First-principles data

At the r²SCAN (on a learned potential's structures, which DFT didn't relax again where its forces were small, with any size correction from that potential's own relaxations) level, Zn$_2$SiO$_4$ (zinc silicate) (space group Pbca, #61) shows a lowest energy barrier for long-range migration of interstitial H of 0.816 eV.
At the r²SCAN+U (on a learned potential's structures, which DFT didn't relax again where its forces were small, with any size correction from that potential's own relaxations) level, spinel zinc ferrite (space group Fd$\bar{3}$m, #227) (ion: H, by: interstitial, directions: 1) shows a lowest energy barrier for long-range migration of interstitial H of 0.331 eV.
At the r²SCAN+U (on a learned potential's structures, which DFT didn't relax again where its forces were small, with any size correction from that potential's own relaxations) level, MgMnSiO$_4$ (magnesium manganese silicate) (space group Pnma, #62) (remark: here with no correction for the supercell's size) shows a lowest energy barrier for long-range migration of interstitial H of 0.273 eV.
According to r²SCAN (on a learned potential's structures, which DFT didn't relax again where its forces were small, with any size correction from that potential's own relaxations), Gd$_3$Al$_5$O$_{12}$ (gadolinium aluminum garnet) (space group Ia$\bar{3}$d, #230) has a lowest energy barrier for long-range migration of interstitial H of 0.538 eV.
At the r²SCAN (on a learned potential's structures, which DFT didn't relax again where its forces were small, with any size correction from that potential's own relaxations) level, Gd$_3$Sc$_2$Al$_3$O$_{12}$ (space group P1, #1) (ion: H, by: interstitial, directions: 1) shows a lowest energy barrier for long-range migration of interstitial H of 0.769 eV.
At the r²SCAN (on a learned potential's structures, which DFT didn't relax again where its forces were small, with any size correction from that potential's own relaxations) level, Mg6GeO8 (space group Fm-3m) shows a lowest energy barrier for long-range migration of interstitial H of 1.667 eV.
According to r²SCAN+U (on a learned potential's structures, which DFT didn't relax again where its forces were small, with any size correction from that potential's own relaxations), ZnV$_2$O$_4$ (space group I4$_1$/a, #88) has a lowest energy barrier for long-range migration of interstitial H of 0.378 eV.
At the r²SCAN (on a learned potential's structures, which DFT didn't relax again where its forces were small, with any size correction from that potential's own relaxations) level, TbSnO$_3$Cl (space group C2/m, #12) shows a lowest energy barrier for long-range migration of interstitial H of 1.025 eV.
At the r²SCAN (on a learned potential's structures, which DFT didn't relax again where its forces were small, with any size correction from that potential's own relaxations) level, Ba$_3$Zr$_2$O$_7$ (space group I4/mmm, #139) shows a lowest energy barrier for long-range migration of interstitial H of 0.571 eV.
According to r²SCAN (on a learned potential's structures, which DFT didn't relax again where its forces were small, with any size correction from that potential's own relaxations), Ca$_2$SnO$_4$ (calcium orthostannate) (space group Pbam, #55) has a lowest energy barrier for long-range migration of interstitial H of 0.369 eV.
According to r²SCAN (on a learned potential's structures, which DFT didn't relax again where its forces were small, with any size correction from that potential's own relaxations), Ca$_2$LuNbO$_6$ (space group P2$_1$/c, #14) has a lowest energy barrier for long-range migration of interstitial H of 0.603 eV.
According to r²SCAN (on a learned potential's structures, which DFT didn't relax again where its forces were small, with any size correction from that potential's own relaxations), Mg$_3$V$_2$O$_8$ (magnesium orthovanadate) (space group Cmce, #64) has a lowest energy barrier for long-range migration of interstitial H of 0.419 eV.